K3NiO2 (P42/mnm) | r²SCAN | largest spin moment on one atom 0.845 μB
Ta3W2C5 (Immm), (001) surface, 15.5 Å film | r²SCAN | surface energy 2.6 J/m²
NaCaInF6 (P3) | SevenNet-l3i5 (machine-learned potential) | volume 12 Å³ per atom
NbMoCr₂C₂ (P4mm) | HISS | volume 11 Å³ per atom
stannite Cu₂CdSiTe₄, W_Cd center, 1 in 4 | GGA-PBEsol (remark: doubtful: the moment doesn't fit the electron count, so bands are partly filled on this k-mesh) | net spin moment of the cell 1.852 μB | largest spin moment on one atom 0.876 μB
VCo₄Ga₃, slab cut parallel to the (100) plane, about 8 Å thick ({110} on the underlying cubic axes), with Ir for the outermost Co | MVS | density of states within about 0.2 eV of the Fermi level 0.489 states/eV per atom
MgCd3Zn2Se6 (P3m1), neutral Zn-on-Cd antisite (site 1 of 3), 48-atom cell, from the pure elements | r2SCAN+D3(BJ)-ATM+SOC (remark: doubtful: it includes the strain energy of another functional's geometry) | formation energy -0.1 eV
SnGe4O9 (C2), neutral Ge interstitial, 28-atom cell, from the pure elements | LDA (remark: doubtful: it includes the strain energy of another functional's geometry) | formation energy 1.1 eV